| Compound | Case | Theory | Remark | Result |
|---|---|---|---|---|
| low-cristobalite SiO2(101) with 4.9 single silanol groups per square nanometre | reaction O-SiH2(NEt2)* → O-SiH2(NHEt)* + CH2=CH2 (alkene elimination; following O-H* + SiH2(NEt2)2 → O-SiH2(NEt2)* + HNEt2; the grafted Si is bonded to one O of the surface), 1.63 nm² supercell | transition-state theory on HSE06-D3(BJ)//r²SCAN+rVV10 | not checked against measurements | log10 of the rate constant of crossing the barrier in s⁻¹ (100 °C) -15.6; log10 of the rate constant of crossing the barrier in s⁻¹ (200 °C) -9.6; log10 of the rate constant of crossing the barrier in s⁻¹ (300 °C) -5.6; log10 of the rate constant of crossing the barrier in s⁻¹ (400 °C) -2.8 |
| H-Si(110) surface with each top Si atom singly terminated | etch step (*Si)(*SiH)2Si(OH) + H2O(g) + NH3(g) → (*Si)(*SiH)Si(OH)2 + *SiH2 + NH3(g) (H2O breaking the Si-Si chain bond, with NH3 as the proton's relay), cell area 1.25 nm² | transition-state theory on rev-vdW-DF2//r²SCAN+rVV10 | r2SCAN+rVV10 missed its lab check on barriers | log10 of the rate constant of crossing the barrier in s⁻¹ (from the adsorbed state, 25 °C) -23.6; log10 of the rate constant of crossing the barrier in s⁻¹ (from the adsorbed state, 250 °C) -8.9; log10 of the rate constant of crossing the barrier in s⁻¹ (from the adsorbed state, 600 °C) -1.0 |
| H-covered Si0.5Ge0.5(001)-2×1 | reaction H* + H* → H2(g) (recombinative desorption) at the two atoms of one dimer (Si-H and Si-H), 2.46 nm² supercell | transition-state theory on r²SCAN+rVV10 | this method missed its lab check on barriers; one random arrangement of the alloy | log10 of the rate constant of crossing the barrier in s⁻¹ (400 °C) -6.0; log10 of the rate constant of crossing the barrier in s⁻¹ (600 °C) -1.5; log10 of the rate constant of crossing the barrier in s⁻¹ (800 °C) 1.3; log10 of the rate constant of crossing the barrier in s⁻¹ (1000 °C) 3.2 |